First-principles data

With r2SCAN+U, we obtain for FrMnInF$_{6}$ (Imma) a mean Bader atomic volume of francium of 45.3 Å^3, a mean Bader atomic volume of manganese of 9.9 Å^3, a mean Bader atomic volume of indium of 11.1 Å^3 and a mean Bader atomic volume of fluorine of 16.5 Å^3.

With DFT (r2SCAN), we obtain for PdTi$_{6}$N$_{4}$ (Cmcm) an absorption cross section per unit volume of a small sphere in water from 400 to 700 nm of 19 μm²/μm³ and an absorption cross section per unit volume of a small sphere in water from 700 to 1350 nm of 5.1 μm²/μm³.

With DFT (r2SCAN), we obtain for TaNbP$_{2}$ (Imm2) an ε$_{2}$^inter(0.5 eV) of 39, an ε$_{2}$^inter(0.75 eV) of 29, an ε$_{2}$^inter(1 eV) of 32, an ε$_{2}$^inter(1.25 eV) of 22, an ε$_{2}$^inter(1.5 eV) of 18 and an ε$_{2}$^inter(2 eV) of 20.

With DFT (r2SCAN), we obtain for FeNiRh$_{4}$ (Pmmm) a resistivity–mean free path product along the worst axis of 16.3 ×10⁻¹⁶ Ω m² and a spin polarization of the current of -2 %.

With DFT (r2SCAN), we obtain for Mo2RuPd (I4/mmm) a resistivity–mean free path product along the worst axis of 10.6 ×10⁻¹⁶ Ω m².

With DFT (r2SCAN), we obtain for CoPd3 (Pmm2) a μ$_{0M}$ of 0.62 T and a spin polarization at the Fermi level of -73 %. When CoPd3 (phase not stated) is measured, the saturation moment per atom is 0.84 μB.

With r2SCAN+rVV10, we obtain for Ba$_{3}$CmSe$_{7}$ (Imm2) an enthalpy of formation of -1.74 eV/atom.

With DFT (r2SCAN), we obtain for KHoP4O12 (C2/c) an average net Bader charge per K atom of 0.90 e, an average net Bader charge per Ho atom of 2.38 e, an average net Bader charge per P atom of 3.88 e and an average net Bader charge per O atom of -1.57 e.

Calculations on Ca$_{4}$Mg$_{3}$H$_{14}$ (P-62m) with r2SCAN shifted to the HSE06 gap yield a refractive index perpendicular to the c axis at 589 nm of 2.03 and a n$_{c}$(589 nm) of 1.97.

Calculations on Cu$_{2}$As$_{2}$O$_{7}$ (C2/m) with DFT (r2SCAN) yield a shear elastic modulus of 39.6 GPa, an elastic modulus of 103 GPa, a Poisson's ratio (μ) of 0.30, a D$_{calc}$ of 4.76 g/cm3, a B of 63.0 GPa and an A$_{U}$ of 3.2. In experiments on Cu2As2O7 (monoclinic), the density is 4.67 g/cm³.

Calculations on Li$_{3}$Sc$_{2}$AlS$_{6}$ (C2/m) with DFT (r2SCAN) yield an unsigned quadrupole coupling constant (QCC) of Al of 1.09 MHz and a maximum aluminum nuclear quadrupole resonance (NQR) frequency of 0.318 MHz.

Calculations on LT-TbTiGe with DFT (r2SCAN) yield an absorption cross section per unit volume of a small sphere in water from 400 to 700 nm of 14 μm²/μm³ and an absorption cross section per unit volume of a small sphere in water from 700 to 1350 nm of 5.3 μm²/μm³.

With DFT (r2SCAN), we obtain for Ca$_{2}$MgSbN (P4/mmm) a Re(ε) at 633 nm of 10 and an ε$_{2}$ at 633 nm of 3.3.

With r2SCAN+rVV10, we obtain for CaTi$_{4}$Te$_{8}$ (R-3m) a density of states at the Fermi level of 0.56 per eV per atom.

Calculations on SrCoP$_{2}$O$_{7}$ (P2$_{1}$/c) with r2SCAN+U yield a highest spin moment in any atom-centred sphere of 2.59 Bohr magnetons and a total energy of the lowest non-AM ordering minus that of the lowest AM ordering of -0.2 meV per magnetic atom.

With hybrid DFT (HSE06), we obtain for NaScNb(PO$_{4}$)$_{3}$ (R3c) a calculated E$_{g}$^dir of 4.18 eV and a calculated band gap including spin-orbit coupling of 4.16 eV.

Calculations on NH$_{4}$Ga(NH$_{3}$)F$_{4}$ (C2/m) with r2SCAN+rVV10 shifted to the HSE06 gap yield a static refractive index n(0) of 1.48, an electronic part of the relative permittivity (ε$_{el}$) of 2.19, a n at 589 nm of 1.49, a birefringence Δn at long wavelengths of 0.005, a birefringence Δn at 589 nm of 0.006 and an Abbe no. of 93.

With r2SCAN+rVV10, we obtain for C$_{2}$H$_{3}$N$_{5}$O$_{2}$ (P2$_{1}$/c) a mean Bader atomic volume of carbon of 7.3 Å^3, a mean Bader atomic volume of hydrogen of 6.0 Å^3, a mean Bader atomic volume of oxygen of 15.8 Å^3 and a mean Bader atomic volume of nitrogen of 11.0 Å^3.

With DFT (r2SCAN), we obtain for HfZrS (P3m1) a mean imaginary part of the interband dielectric function from 800 to 2500 nm of 28.

With DFT (r2SCAN), we obtain for Mo$_{2}$P$_{3}$ (C2/m) a P–P nearest-neighbor distance of 2.22 angstrom and a first-neighbor distance r(Mo–P) of 2.41 angstrom.

With r2SCAN+U+rVV10, we obtain for KTlNiCl$_{6}$ (P-31c) an unsigned on-site spin magnetic moment (Ni, w/ SOC) of 1.69 Bohr magnetons and a net spin moment with SOC of 2.00 μB per formula unit.

With r2SCAN shifted to the HSE06 gap with spin–orbit coupling, we obtain for CsYbBr$_{3}$ (Pm-3m) a static refractive index n(0) of 1.78, an electronic part of the relative permittivity (ε$_{el}$) of 3.15, a n at 589 nm of 1.85, a lowest photon energy with direct absorption coefficient α$_{dir}$ ≥ 1 μm⁻¹ of 2.68 eV, a calculated absorption onset relative to the band gap of 0.22 eV and a lowest photon energy with direct absorption coefficient α$_{dir}$ ≥ 10 μm⁻¹ of 4.27 eV.

Calculations on Rb4NaPu3O12 (C2/m, No. 12) with r2SCAN+U yield a first-neighbor distance r(Pu–O) of 1.84 angstrom, a first-neighbor distance r(Na–O) of 2.45 angstrom and a first-neighbor distance r(Rb–O) of 3.05 angstrom.

With DFT (r2SCAN), we obtain for VMoZn$_{4}$ (F-43m) a density of states at the Fermi level of 0.38 per eV per atom.